Simulation summary

1. Ir10NiAg (I4/mmm): PET-OMat-S (machine-learned potential) formation energy 0.1 eV/atom
2. CrFe4Co (F-43m), cell parameters taken from CrFe4Pd: DFT (r2SCAN) density of states within about 0.2 eV of the Fermi level 1.274 states/eV per atom, spin polarisation near the Fermi level 32.00 %, largest spin moment on one atom 3.102 μB
3. MgMoN2 (P63/mmc): AM05 (remark: without LO-TO splitting) highest zone-center phonon frequency 785 cm-1
4. K2TlInCl8 (I-4), 3 GPa: TASK calculated band gap 3.6 eV
5. Zr2Nb2CB3 (Cmmm): MACE-MPA-0 (machine-learned potential) lowest optical phonon at the zone centre (negative if imaginary) 161.6 cm⁻¹
6. ZrMoSe3Te (P3m1): HSE03 calculated band gap 0.0 eV
7. Ta2W4Mo (R-3m), -0.8% uniaxial strain parallel to [0001]: EAM (force field) volume 16 Å³/atom
8. Cu2Zn3O5 (R3m): hybrid DFT (HSE06) calculated band gap 0.0 eV
9. Ca3AsF3 (P21/m): DFT (PBEsol) volume 21 Å³/atom
10. InAlPAs (Pmm2), -0.75% uniaxial strain along [001]: DFT-LDA energy relative to the unstrained cell 0.266 meV/atom, uniaxial stress, positive in tension -0.453 GPa
11. LuSc2In2N5 (Imm2): DFT (PBEsol) (remark: doubtful) mean electronic relative permittivity 9.530, mean lattice thermal conductivity at 300 K 9.120 W/(m K), mean lattice thermal conductivity at 300 K with a single isotope of each element 9.124 W/(m K), long-wavelength refractive index (mean over directions) 3.087
12. HgZn2S2Se (Imm2): DFT (r2SCAN) lowest optical phonon at the zone centre (negative if imaginary) 28.72 cm⁻¹